With RPBE on rescaled rev-vdW-DF2 geometries, we obtain for sub-surface interstitial F below Ni(111) in its ferromagnetic state (the most weakly bound atom of an adsorbed layer of 10.5 F atoms/nm² (5 per cell), with the others left on the surface, most stable site up to 2.15 Å deep) (remark: the same calculation in rev-vdW-DF2 missed its lab check on pure metals) an energy relative to F on the surface of 3.14 eV.